DFT results

crystal  symmetry  system  functional  remark  theoretical band-gap energy [eV]  experiment
C2H5NO2  P1, triclinic  under an applied pressure of 4 GPa  r2SCAN+rVV10  -  5.5  -
Au2Yb  Fd-3m, cubic  -  HSE06  4f levels left out  0.0  -
Mn2CaO5  Pmmn, orthorhombic  -  r²SCAN  not the ground state; doubtful  0.5  -
C6H2F4O2  P21/c, monoclinic  ε_biax = +2% in the (010) plane  DD-RSH-CAM  -  6.6  -
Gd2S3-type Y2O3  Pnma, orthorhombic  under an applied pressure of 2.5 GPa  HSE06  -  4.3  Y2O3 (cubic, Ia-3) at ambient pressure: band gap = 5.6 eV
Bi2MgO4  C2/m, monoclinic  under an applied pressure of 3 GPa  r2SCAN0+SOC  -  3.8  -
TaCsBr6  C2/m, monoclinic  -  DD-RSH-CAM  -  4.4  -
Zn3Au2Ni3  P-4m2, tetragonal  -1.5% [001] uniaxial strain  r²SCAN  -  0.0  -
TaNi7  Fm-3m  -  WC  -  0.0  -
CoLa2PbSrTe2O12  R3, rhombohedral  -  r2SCAN+rVV10  -  1.6  -
ZnLi2GeS2Se2  Fmm2, orthorhombic  -  GGA-PBEsol  -  1.2  -
VRbS2  R-3m, rhombohedral  -  WC  -  0.0  -
Zn3Ru2Y  P6/mmm, hexagonal  -  OFR2  -  0.0  -
XeF2  I4/mmm, tetragonal  -  HSE06+D3  -  4.8  -
CuCa2PbSi2O8  P-3m1, trigonal  -  GGA-PBEsol  -  0.0  -
AgAu6Nb  C2/m, monoclinic  -  PBEsol+DMFT  -  0.0  -